Calculated properties

* Cr3MnO8 in #8: r2SCAN average bond length from Cr to its 5 closest atoms 1.873 angstrom